| crystal | case | theory | remark | result | measured |
|---|---|---|---|---|---|
| HgₓCd₁₋ₓS (x = 0.625)/CdS₁₋ₓTeₓ (x = 0.0625) heterostructure, strained to InP (001) | - | HSE06 + SOC | - | electron barrier from Hg₀.₆₂₅Cd₀.₃₇₅S into CdS₀.₉₃₇₅Te₀.₀₆₂₅ 0.728 eV; hole barrier from Hg₀.₆₂₅Cd₀.₃₇₅S into CdS₀.₉₃₇₅Te₀.₀₆₂₅ 0.136 eV; theoretical energy gap of Hg₀.₆₂₅Cd₀.₃₇₅S 0.926 eV; theoretical energy gap of CdS₀.₉₃₇₅Te₀.₀₆₂₅ 1.790 eV | - |
| Ga₂AsSb(001)–HfGa₃ interface | - | r2SCAN with HSE06 band edges | this method failed its lab check | Schottky barrier Φ_n 0.18 eV; Schottky barrier Φ_p 0.23 eV | - |
| Amm2 BaTiO3(100) on Fm-3m SnF3(100) | - | r2SCAN+rVV10 | - | shortest distance across the interface 2.01 angstrom | - |
| I4/mmm Bi2O2Te(103) on P-4m2 CdZnTe2(112) [zincblende (110)] | - | r2SCAN+rVV10 with HSE06 band edges | - | hole barrier from Bi₂O₂Te into CdZnTe₂ 0.03 eV | - |
| Cu(001)/GaN(11−20) (wurtzite type) interface | - | r2SCAN+rVV10 with HSE06 band edges | - | Schottky barrier Φ_n 1.33 eV | Cu on GaN: Schottky barrier for electrons 1.35 eV (film, 5e+17 carriers per cm³, 298 K, sputtered Cu, corrected for ideality factor 1.2, I-V) |
| AlₓGa₁₋ₓN (x = 0.0625)/AlₓGa₁₋ₓN (x = 0.75) heterostructure, strained to Al₀.₅₆₂₅Ga₀.₄₃₇₅N (0001) | - | HSE06 + SOC | this method failed a lab check: barrier for holes | hole barrier from Al₀.₀₆₂₅Ga₀.₉₃₇₅N into Al₀.₇₅Ga₀.₂₅N 0.547 eV | - |
| β-Ga₂O₃/β-(AlₓGa₁₋ₓ)₂O₃ (x = 0.625) heterostructure, strained to β-Al₀.₅Ga₁.₅O₃ (010) | - | a dielectric-dependent hybrid + SOC | this method failed a lab check: barrier for holes | hole barrier from β-Ga₂O₃ into β-Al₁.₂₅Ga₀.₇₅O₃ 0.041 eV | - |
| Sb segregated at the SiO₂/Si(110) interface on the Si site, graded interface model | 0.8×10¹⁴ cm⁻² | DFT (r2SCAN) | another sort of site lies lower; a nearly equal site gives another shift; includes band bending; an idealized interface; this method failed its lab check | upward shift of the SiO₂ band edges relative to silicon caused by the dopant -0.46 eV | - |
| AlInP₂(100) [P-4m2] [zincblende (110)]/CuBr(110) [F-43m] junction | - | hybrid DFT (HSE06) | this method missed its lab check | hole barrier from AlInP₂ into CuBr 0.10 eV; electron barrier from CuBr into AlInP₂ 0.10 eV | - |
| Si(110)–V₃Si interface, with Sr segregation | - | r2SCAN with HSE06 band edges | this method failed its lab check | Schottky barrier Φ_n 0.61 eV; Schottky barrier Φ_p 0.51 eV | - |
| 3C-SiC(001)–ScGa₂ interface | - | r2SCAN with HSE06 band edges | this method failed its lab check | Schottky barrier Φ_n 0.04 eV; Schottky barrier Φ_p 2.18 eV | - |
| ZnS(110) [F-43m]/ZnSiAs₂(110) [I-42d] junction | - | r2SCAN+rVV10 with HSE06 band edges | not checked against measurements | hole barrier from ZnS into ZnSiAs₂ -1.54 eV; electron barrier from ZnSiAs₂ into ZnS 0.17 eV | - |
| CuBSe₂(110) [I-42d] on top of Rb₂ZnCl₄(001) [Pnma] | - | r2SCAN+rVV10 | - | ideal work of separation (W_sep) 0.24 J/m^2; shortest distance across the interface 2.50 angstrom; interfacial dipole 0.64 eV | - |
| boron replacing silicon at the interface between TiSi(010) and Si(110) | 0.8×10¹⁴ cm⁻² | DFT (r2SCAN) | the contact is strongly strained; the reference site may not be converged; an idealized interface; this method failed its lab check | E(impurity at interface) − E(impurity in bulk Si) -1.20 eV; dopant energy at the interface relative to that in bulk TiSi -0.62 eV | - |
| Si(110)–Pt₂Si interface, with W segregation | - | DFT (r2SCAN) | - | interfacial energy γ 0.87 J/m^2 | - |
| Cu₃Au(111)/Si-terminated Mo₅Si₃(110) (W5Si3 type) interface | - | r2SCAN+rVV10 | - | separation work 2.74 J/m^2; work of adhesion (limited to the metal's work of cohesion) 2.74 J/m^2; equilibrium interface separation d_eq 1.63 angstrom | - |
| I4/mmm NbGa3(001) on F-43m AlAs(100) | - | r2SCAN+rVV10 | this method failed a lab check: work of separation | ideal work of separation (W_sep) 1.85 J/m^2 | - |
| C2/c Y2SiO5(10-1) on R-3m CuAlO2(01-12) | - | r2SCAN+rVV10 with HSE06 band edges | - | hole barrier from Y₂SiO₅ into CuAlO₂ -2.28 eV; electron barrier from CuAlO₂ into Y₂SiO₅ 0.78 eV | - |
| Bi₂O₃(010) [P2₁/c]/CuAlO₂(01-12) [R-3m] junction | - | r2SCAN+rVV10 with HSE06 band edges | - | hole barrier from Bi₂O₃ into CuAlO₂ -0.39 eV | - |
| amorphous Al₂O₃/crystalline Mo₃Pb interface, with 2 interfacial O atoms per nm² | - | DFT (r2SCAN) | a learned potential made the glass; this method failed its lab check | effective gate work function φ_m,eff 4.072 eV | - |
| I-43m Ca4Al6O13(100) on I4/mmm Ba2ZrO4(001) | - | r2SCAN+rVV10 | - | ideal work of separation (W_sep) 1.25 J/m^2; shortest distance across the interface 1.78 angstrom; interfacial dipole 1.36 eV | - |
| amorphous Tm₀.₉Zn₀.₁O₁.₄₅ deposited on Ge | - | DFT (r2SCAN) | a learned potential made the glass; this method failed its lab check | mass density of the insulator 8.772 g cm⁻³; ε_inf (insulator) 3.795 | - |
| ScAl₃(111) [Pm-3m] on top of BaCu₂O₂(100) [I4₁/amd] | - | r2SCAN+rVV10 | - | shortest distance across the interface 1.82 angstrom; interfacial dipole 1.68 eV | - |
| K(110)/SiC(10−10) (4H structure) interface | - | r2SCAN+rVV10 | this method failed its lab check | separation work 1.13 J/m^2; work of adhesion (limited to the metal's work of cohesion) 0.26 J/m^2; contact angle 0 ° | - |
| Ti₂AlN(0001) [P6₃/mmc] on top of NbGa₃(001) [I4/mmm] | - | r2SCAN+rVV10 | - | ideal work of separation (W_sep) 4.62 J/m^2; shortest distance across the interface 2.63 angstrom; contact potential difference Φ(Ti₂AlN) − Φ(NbGa₃) 0.22 eV | - |
| PbTiO₃/LaGaO₃ heterostructure, strained to PbTiO₃ (001) | - | a dielectric-dependent hybrid + SOC | this method failed a lab check: barrier for electrons | electron barrier from PbTiO₃ into LaGaO₃ 2.021 eV | - |
| R-3m RbErS2(10-11) on I-42d MgGeP2(110) | - | r2SCAN+rVV10 | - | ideal work of separation (W_sep) 0.47 J/m^2; shortest distance across the interface 2.30 angstrom; interfacial dipole -1.83 eV | - |
| Bi₂In₄S₉(100) [P2₁/m]/LaAlO₃(110) [Pm-3m] junction | - | r2SCAN+rVV10 with HSE06 band edges | - | hole barrier from Bi₂In₄S₉ into LaAlO₃ 1.23 eV; electron barrier from LaAlO₃ into Bi₂In₄S₉ -1.33 eV | - |
| MgB₉N(0001) [R-3m]/LaAlO₃(0001) [R-3c] junction | - | r2SCAN+rVV10 with HSE06 band edges | - | hole barrier from MgB₉N into LaAlO₃ 2.49 eV; electron barrier from LaAlO₃ into MgB₉N -0.40 eV | - |
| amorphous Al₂Si₂O₇ deposited on 4H-SiC | - | r2SCAN with hybrid band edges | a learned potential made the glass; this method failed a lab check: barrier for electrons | conduction-edge offset (Al₂Si₂O₇ minus 4H-SiC) 1.873 eV | - |
| Hf3Si2 on Ge(110) | - | r2SCAN with HSE06 band edges | - | Schottky barrier Φ_n 0.54 eV; Schottky barrier Φ_p 0.11 eV | - |
| WC(11-20) [P-6m2] on top of Hf₃Al₃C₅(0001) [P6₃/mmc] | - | r2SCAN+rVV10 | - | ideal work of separation (W_sep) 3.77 J/m^2; shortest distance across the interface 2.06 angstrom; contact potential difference Φ(WC) − Φ(Hf₃Al₃C₅) 1.47 eV | - |